{"compound": "SnSi5C6", "space_group": "No. 8", "system": "Al-on-Sn substitution, 1 in 4", "method": "PBEsol", "substitutional energy [eV]": -1.39}
{"compound": "InGaSeTe", "space_group": "No. 160", "system": "I-on-Se substitution, under +1% of biaxial strain in the (0001) plane (on the ordered crystal's own axes), 1 in 7", "method": "PBE+D3(BJ)", "substitutional energy [eV]": 0.33}
{"compound": "Si3As4", "space_group": "No. 215", "system": "Sn-on-As substitution, 1 in 16", "method": "PBE+D3", "remark": "doubtful: it includes the strain energy of another functional's geometry", "substitutional energy [eV]": 0.96}
{"compound": "SrPd2Ge2", "space_group": "No. 139", "system": "Y-on-Sr substitution, 1 in 5", "method": "r2SCAN", "substitutional energy [eV]": -0.33}
{"compound": "ZrOs2", "space_group": "No. 194", "system": "Hf-on-Zr substitution, 1 in 12", "method": "r2SCAN+SOC", "remark": "doubtful: it includes the strain energy of another functional's geometry", "substitutional energy [eV]": -0.02}
{"compound": "α-silicon nitride", "space_group": "No. 159", "system": "O-on-N substitution (site 1 of 4), 1 in 16", "method": "MACE-MPA-0+D3(BJ) (machine-learned potential)", "substitutional energy [eV]": -1.45}
{"compound": "CaLaAlO4", "space_group": "I4mm", "system": "Ge substituting for Al, 1 in 5", "method": "LDA", "remark": "doubtful: it includes the strain energy of another functional's geometry", "substitutional energy [eV]": 5.51}
{"compound": "Li2RhGa", "space_group": "F-43m", "system": "Au substituting for Rh, 1 in 8", "method": "PBE", "remark": "doubtful: it includes the strain energy of another functional's geometry", "substitutional energy [eV]": -0.09}
{"compound": "GeSSe", "space_group": "P3m1", "system": "I substituting for S, 1 in 9", "method": "r2SCAN+rVV10", "remark": "doubtful: it includes the strain energy of another functional's geometry", "substitutional energy [eV]": -0.06}
{"compound": "Ga2PAs", "space_group": "C2", "system": "C substituting for P (site 3 of 3), 1 in 9", "method": "PBEsol", "remark": "doubtful: it includes the strain energy of another functional's geometry", "substitutional energy [eV]": 2.62}
{"compound": "tau-Ni23B6", "system": "Pt-on-Ni substitution (next to 4 Ni), 1 in 23", "method": "PBE", "substitutional energy [eV]": -0.31}
{"compound": "WMoGeSi3", "space_group": "No. 99", "system": "Sb-on-Ge substitution, 1 in 4", "method": "r2SCAN+rVV10", "remark": "doubtful: it includes the strain energy of another functional's geometry", "substitutional energy [eV]": 1.57}